| Crystal | System | Functional | Remark | Result |
|---|---|---|---|---|
| CF₃C(O)₂CHC(O)CFO on Cu(111) | - | r²SCAN+rVV10//rev-vdW-DF2 | the same calculation in rev-vdW-DF2 missed its lab check | formation energy (against H2O(g), CH4(g), HF(g) and H2(g)) 10.07 eV |
| SiN(C(CH3)(NCH3))(CH3) adsorbed on Ru/Si-terminated CsCl-type RuSi(110) | - | RPBE//rev-vdW-DF2 | the same calculation in rev-vdW-DF2 missed its lab check | formation energy (against CH4(g), NH3(g), SiH4(g) and H2(g)) 5.13 eV |
| interstitial H in a non-crystalline In-Ga-Zn mixed oxide (In:Ga:Zn = 10:1:1 by moles of metal) | site average, E_F at the conduction-band edge, referenced to ½H₂ | HISS | a learned potential made the glass; not checked against measurements | formation energy (charge +1) -0.98 eV; formation energy (charge -1, counting only the hydride at -1) 0.97 eV |
| Ru(cyclo[CCHCHCHCHCH])(chd) adsorbed on Ru(0001) precovered with 2.5 CN per nm² | 1.59 nm² cell, chd: 1,3-cyclohexadiene | r²SCAN+rVV10//rev-vdW-DF2 | the same calculation in rev-vdW-DF2 missed its lab check on clean surfaces | formation energy (against Ru(s), CH4(g) and H2(g)) 10.75 eV; change in adsorption energy from the clean surface (positive if weaker) -0.67 eV |
| cyclic adsorbate CH₂CH₂CHCHCH on the silicon-terminated (011) facet of RhSi (MnP-type phase, lattice constants b < a < c) | - | optB88-vdW//rev-vdW-DF2 | the same calculation in rev-vdW-DF2 missed its lab check | formation energy (against CH4(g) and H2(g)) 4.02 eV |
| atomic N adsorbed on Rh(111) precovered with 9.9 O per nm² | 1.01 nm² cell | r²SCAN+rVV10//rev-vdW-DF2 | the same calculation in rev-vdW-DF2 missed its lab check on clean surfaces; the layer rearranges into a higher form than its reference, and a lower one may exist; the search may have missed a lower arrangement of the layer; the slab's lower magnetic state isn't used | formation energy (against NH3(g) and H2(g)) 2.02 eV; change in adsorption energy from the clean surface (positive if weaker) 1.67 eV |
| SiHCl₂ bound to the Si-terminated (210) face of HfSi (unit cell with b < c < a) | - | rev-vdW-DF2 | this method missed its lab check | formation energy (against HCl(g), SiH4(g) and H2(g)) -3.28 eV |
| CCCHCHCC on Mo(111) | - | rev-vdW-DF2 | this method missed its lab check | formation energy (against CH4(g) and H2(g)) 4.74 eV |
| Ti(N(CH3)2)2(NH2)Cl2 adsorbed on N/Ti-terminated TiN(100) | - | rev-vdW-DF2 | this method missed its lab check | formation energy (against Ti(s), CH4(g), NH3(g), HCl(g) and H2(g)) -4.02 eV |
| adsorbed AlCl₂ on Al/Co-terminated CoAl(110) | - | rev-vdW-DF2 | this method missed its lab check | formation energy (against Al(s), HCl(g) and H2(g)) -3.81 eV |
| CH₂CC(O)CCHCHC on Ir(111) | - | r²SCAN+rVV10//rev-vdW-DF2 | the same calculation in rev-vdW-DF2 missed its lab check | formation energy (against CH4(g), H2O(g) and H2(g)) 8.16 eV |
| Ti(CH3)2Cp adsorbed on Si/Ti-terminated C54-TiSi2(131) (axes a < b < c) | - | rev-vdW-DF2 | this method missed its lab check | formation energy (against Ti(s), CH4(g) and H2(g)) 3.50 eV |
| Zn_Al defect near the interface between amorphous Al₂O₃ and the amorphous InGaZn₄O₇ beneath it | 2.1 Å into the amorphous Al2O3 from interface 1, at a site bonded to 4 O, Fermi level at the VBM of amorphous InGaZn4O7, against hcp Zn and fcc Al | r²SCAN | one site in one model; not checked against measurements | formation energy (charge -1) 5.46 eV |
| adsorbed CCN on Ni/Si-terminated NiSi(111) | - | rev-vdW-DF2 | this method missed its lab check | formation energy (against CH4(g), NH3(g) and H2(g)) 3.42 eV |
| substitutional nitrogen impurity (N_O) in amorphous In-Ga-Zn-O of composition In:Ga:Zn = 5:1:6 | relative to half a molecule each of N₂ and O₂, electron chemical potential at the CBM, O site with original nearest neighbours Zn at 1.90, 1.93 Å and In at 2.09 Å | r²SCAN | a learned potential made the glass; not checked against measurements, and a related check on crystals missed; one site in one model | formation energy (charge +1) 5.21 eV; formation energy (charge -1) 4.24 eV |
| Ni(cyclo[CCHCHCHCH]) adsorbed on Ni-terminated δ-Ni2Si(100) (axes b < a < c) | - | r²SCAN+rVV10//rev-vdW-DF2 | the same calculation in rev-vdW-DF2 missed its lab check | formation energy (against Ni(s), CH4(g) and H2(g)) 5.72 eV |
| N₂ as a molecular interstitial in an amorphous Ga₂O₃ matrix | site next to a void, relaxing at q = 0 to an N₂ molecule with no N–metal bonds, Fermi level at the CBM, referenced to gas-phase N₂ | HSE06 | a learned potential made the glass; not checked against measurements; without dispersion; one site in one model | formation energy (charge 0) 2.06 eV |
| O_i defect in amorphous In-Zn oxide, cation ratio In:Zn = 1:3 | at a site where it rests at charge 0 as a peroxide ion, with O bonded to Zn at 2.07 Å, In at 2.28 Å, In at 2.41 Å, and O bonded to Zn at 2.05 Å, Zn at 2.10 Å, In at 2.22 Å, Fermi level at the conduction band minimum, against ½O2 | DD-PBE0 | a learned potential made the glass; not checked against measurements, and a related check on crystals missed; a single hole may be bound too weakly; one site in one model | formation energy (charge -1) -0.09 eV |
| F at an interstitial site in amorphous InGaZnO₄ formed by cooling at 270 K/ps | fluoride site at q = -1, bond lengths F–In 2.09 and 2.35 Å, F–Zn 2.14 Å, E_F at the CBM, referenced to ½F₂ | r²SCAN | a learned potential made the glass; not checked against measurements; one site in one model | formation energy (charge -1) -2.97 eV |
| Al(C2H5)(EtCp) adsorbed on Al/Ni-terminated NiAl(110) | - | rev-vdW-DF2 | this method missed its lab check | formation energy (against Al(s), CH4(g) and H2(g)) 6.90 eV |
| RuCl* on Al-terminated RuAl(100) | - | r²SCAN+rVV10//rev-vdW-DF2 | the same calculation in rev-vdW-DF2 missed its lab check | formation energy (against Ru(s), HCl(g) and H2(g)) -0.24 eV |
| substitutional nitrogen impurity (N_O) in amorphous In-Ga-Zn-O of composition In:Ga:Zn = 1:1:2 | Fermi level at the conduction band edge, reference states ½N₂ and ½O₂, oxygen site with original nearest neighbors Zn (1.97 Å) and In (2.12, 2.17, 2.30 Å) | DD-PBE0 | a learned potential made the glass; not checked against measurements, and a related check on crystals missed; a single hole may be bound too weakly; one site in one model | formation energy (charge 0) 4.82 eV |
| molecular O₂ interstitial defect in amorphous InGaO (In/Ga = 1/2) | site next to a void, relaxing at q = 0 to triplet O₂ with no O–metal bonds, Fermi level at the CBM, referenced to gas-phase O₂ | HISS | a learned potential made the glass; not checked against measurements, and a related check on crystals missed; without dispersion; one site in one model | formation energy (charge 0) 1.10 eV; formation energy (charge -1) 0.13 eV |
| CHCHCHCHC adsorbed on Al-terminated γ-TiAl(110) | - | r²SCAN+rVV10//rev-vdW-DF2 | the same calculation in rev-vdW-DF2 missed its lab check; the slab's lower magnetic state isn't used | formation energy (against CH4(g) and H2(g)) 5.46 eV |
| TiI adsorbed on Si-terminated TiSi(210) (axes b < c < a) | - | RPBE//rev-vdW-DF2 | the same calculation in rev-vdW-DF2 missed its lab check | formation energy (against Ti(s), HI(g) and H2(g)) -1.14 eV |
| interstitial O in amorphous In-Ga oxide (In:Ga = 2:1) | at a site where it rests at charge 0 as a peroxide ion, with O bonded to In at 2.10 Å, In at 2.12 Å, and O bonded to In at 2.27 Å, In at 2.33 Å, Fermi level at the conduction band minimum, against ½O2 | HSE06 | a learned potential made the glass; not checked against measurements, and a related check on crystals missed; one site in one model | formation energy (charge 0) 1.22 eV; formation energy (charge -2) -0.29 eV |
| N_O in amorphous In-Zn oxide (In:Zn = 5:1) | at an O site with original Zn–O bonds of 1.97 and 2.01 Å and In–O bonds of 2.16 and 2.18 Å, E_F at the CBM, referenced to ½N₂ and ½O₂ | DD-PBE0 | a learned potential made the glass; not checked against measurements, and a related check on crystals missed; a single hole may be bound too weakly; one site in one model | formation energy (charge 0) 4.94 eV |
| NH on Si-terminated tetragonal MoSi₂(112) in the presence of preadsorbed nitrogen (9.7 × 10¹⁴ atoms/cm²) | 1.24 nm² surface supercell | RPBE//rev-vdW-DF2 | the same calculation in rev-vdW-DF2 missed its lab check on clean surfaces; the surface itself rearranges; the layer has a lower arrangement that the search missed; may include a further rebuilding of the surface | formation energy (against NH3(g) and H2(g)) -0.67 eV; change in adsorption energy from the clean surface (positive if weaker) -0.55 eV |
| F on O's site in amorphous In-Ga-Zn oxide (In:Ga:Zn = 2:2:1) | at an O site originally bonded to In at 2.05 Å, In at 2.07 Å, In at 2.14 Å, Fermi level at the conduction band minimum, against ½F2 and ½O2 | DD-PBE0 | a learned potential made the glass; not checked against measurements; one site in one model | formation energy (charge +1) -0.65 eV |
| substitutional fluorine impurity (F_O) in amorphous In-Ga-Zn-O of composition In:Ga:Zn = 3:1:1 | O site with Ga–O = 1.83 Å and In–O = 2.07, 2.20 Å before defect formation, E_F = E_CBM, chemical potentials from ½F₂ and ½O₂ | HISS | a learned potential made the glass; not checked against measurements; one site in one model | formation energy (charge +1) -0.78 eV |
| Pt(PF3) adsorbed on Si-terminated PtSi(011) (axes b < a < c) | - | rev-vdW-DF2 | this method missed its lab check | formation energy (against Pt(s), HF(g), PH3(g) and H2(g)) -2.77 eV |
| +2 charged peroxide defect (self-trapped holes) in amorphous indium gallium zinc oxide (In:Ga:Zn = 3:2:1) | on atoms within a few Å of an O site at the top of the valence band, originally bonded to Ga at 1.96 Å, Zn at 1.97 Å, Zn at 2.04 Å, In at 2.32 Å, Fermi level at the conduction band minimum, against the perfect film | r²SCAN | a learned potential made the glass; not checked against measurements, and a related check on crystals missed; one site in one model | formation energy (charge +2) 2.55 eV |